Calculated properties

Crystal  Space group  System  Functional  Remark  Result
gallium monoarsenide  -  Be_i diffusion, q = +2  RPA+ on r2SCAN's orbitals  -  E_mig for diffusion in three dimensions 0.76 eV
garnet-type Ca3In2Si3O12  -  V_In  r2SCAN with HSE06 band edges  -  FWHM at 300 K of the luminescence from electron capture by a centre of charge -2 0.78 eV
Mg3SeS2  Immm  N_Se  r2SCAN with HSE06 band edges  further charges may be stable  FWHM at 300 K of the luminescence from electron capture by a centre of charge 0 0.59 eV
ZrSe1.939O0.061  P-3m1  random alloy  r2SCAN+rVV10  The cell didn't keep the structure that is given, since its atoms moved up to 0.9 Å from their sites, so its values are those of a distorted form  ⟨Zr–Se⟩ bond length 2.69 Å; ⟨Zr–O⟩ bond length 2.12 Å
C14H8N2O6U (101) surface  P-1  terminated by a half layer of O2H2 over 2 H, from the bulk band edges  r2SCAN+rVV10  -  VBM depth below vacuum 5.6 eV
La5Au2  C2/c  (100) surface, ending in La over Au  r²SCAN  -  scalar surface stress ½ Tr f (positive if tensile) 0.4 N/m
ordered AgInSe0.5S1.5 (110) surface  C2  terminated by Ag over S, from the bulk band edges  r2SCAN+rVV10  -  CBM depth below vacuum 4.9 eV
ordered zincblende In0.5Ga0.5As  -  Ca_i diffusion, q = +2  r²SCAN  -  migration barrier in the (0 0 1) plane 1.24 eV; three-dimensional diffusion barrier (upper limit) 1.38 eV
La3ZnAlS7  P63  electron self-trapping  r²SCAN  -  self-trapping energy EST 0.34 eV; level depth from the CBM (E_CBM − E) 1.63 eV; structural distortion energy ΔE_dist 1.29 eV; migration barrier 0.10 eV
Ag2HgGeTe3S  Cm  (110) surface, ending in half a plane of Te over Ag  r2SCAN+rVV10  -  workfunction 5.5 eV
2H-WSe2  P63/mmc  Nb on W's site next to a vacancy of W  r²SCAN  -  trap level Et − Ev (-/0) 0.18 eV; trap level Et − Ev (2-/-) 0.68 eV; trap level Et − Ev (3-/2-) 1.08 eV
Th3P4-type Th3As4  -  V_Th (q = 0), at the Th-rich extreme  r2SCAN+rVV10  -  defect formation energy 7.0 eV
C10H18Cu2N4O10 (01-1) surface  P-1  terminated by H over H, a half layer of H and N  r2SCAN+rVV10  -  m_loc of the uppermost Cu sites 0.64 μ_B
ZrPtSi  Pnma  dilute-limit Cu incorporation  r²SCAN  it replaces Pt; with a chemical potential of -1.75 eV for the replaced atom  solution energy referenced to the solute's elemental chemical potential 0.00 eV
indium monoarsenide  -  Re_In  r2SCAN+rVV10 with HSE06 band edges  -  trap level Et − Ev (+/2+) 0.12 eV; trap depth Ec − Et (+/2+) 0.30 eV; trap level Et − Ev (0/+) 0.38 eV; trap depth Ec − Et (0/+) 0.04 eV
Ba6Pd2Ag (0001) surface  P-31m  terminated by Ag over 3 Ba  r²SCAN  -  workfunction 3.1 eV
fresnoite (Ba2TiSi2O8)  -  P_Si, Δμ at the growth limit of lowest defect ΔHf  r2SCAN with HSE06 band edges  further charges may be stable  formation energy at the VBM for charge state +1 -3.40 eV; formation energy at the VBM for charge state -1 6.72 eV
MgBeSi2P4  I-4  Al_Mg  r2SCAN with HSE06 band edges  -  trap level Et − Ev (0/+) 1.93 eV; trap depth Ec − Et (0/+) 0.05 eV
ordered W0.5Mo0.5O2 (100) surface  P-1  terminated by a half layer of Mo over O  r²SCAN  -  scalar surface stress ½ Tr f (positive if tensile) -2.6 N/m
CaZn2As2  P-3m1  Co_Zn  HSE  -  trap level Et − Ev (-/0) 0.64 eV; trap depth Ec − Et (-/0) 0.64 eV
tungstia (010) surface  Pbcm  terminated by O over W, from the bulk band edges  HSE  -  VBM depth below vacuum 8.8 eV
kotulskite (palladium monotelluride)  P63/mmc  (10-10) face, terminated by Te over 2 Pd  r²SCAN  -  shift of the outer Te atoms toward the vacuum, relative to the slab midplane -0.11 Å
CuGaTeSe  Cc  Se_Te, Δμ at the growth limit of lowest defect ΔHf  r2SCAN+rVV10 with HSE06 band edges  -  defect formation energy at mid-gap 0.07 eV
silicon(IV) selenide  I-42d  B_Si  r2SCAN+rVV10 with HSE06 band edges  further charges may be stable  trap level Et − Ev (-/0) 0.86 eV; trap depth Ec − Et (-/0) 2.42 eV
GaPoBr  P21/c  Zn_Ga  r2SCAN+rVV10 with HSE06 band edges  further charges may be stable  number of unpaired electrons in the 0 charge state 1; number of unpaired electrons in the -1 charge state 0.00
ordered ZnSe0.875S0.125 (110) surface  F-43m  terminated by Zn4Se3S over Zn4Se4, from the bulk band edges  r²SCAN  -  CBM depth below vacuum 4.0 eV
Si2.833Te0.167N4  P63/m  random alloy  r²SCAN  -  ⟨dNN(Si–N)⟩ 1.74 Å; ⟨dNN(Te–N)⟩ 2.08 Å
ilmenite-type zinc metatitanate  R-3  V_Zn  r2SCAN with HSE06 band edges  further charges may be stable  zero-phonon transition energy for electron capture by the q = +2 defect 3.45 eV; Franck–Condon relaxation energy on electron trapping by the +2 charge state 1.51 eV; luminescence band maximum for radiative capture of an electron by the defect with charge +2 1.95 eV; FWHM at 300 K of the luminescence from electron capture by a centre of charge +2 0.86 eV
CsNH2SO3  P21/c  (100) surface, ending in H over O, from the bulk band edges  r²SCAN  -  VBM depth below vacuum 6.2 eV
C8HN4O2Rb (100) surface  P21/c  terminated by OH over RbCN2, from the bulk band edges  r2SCAN+rVV10  -  VBM depth below vacuum 5.6 eV
V0.75Sc0.25Ni2Sn  Fm-3m  statistically disordered mixed crystal  r²SCAN  -  ⟨dNN(Sc–Ni)⟩ 2.75 Å; ⟨dNN(V–Ni)⟩ 2.60 Å
TlBiTe2  R-3m  Bi on Tl's site  r2SCAN+rVV10 with HSE06 band edges  further charges may be stable  trap level Et − Ev (+/2+) 0.66 eV; trap depth Ec − Et (+/2+) 0.00 eV; trap level Et − Ev (0/+) 0.67 eV; trap depth Ec − Et (0/+) 0.00 eV